DFT results

Crystal & Space group & Case & Theory & Areal density of broken bonds [per nm²] & Longitudinal elastic constant normal to the plane [GPa] \\
\hline
Rh2Si & Pnma & cleavage on the (100) plane, Co2Si-type structure, axes b < a < c, cut between atomic planes 0.72 Å apart, with Rh outermost on both sides & r²SCAN & 58.9 & 244 \\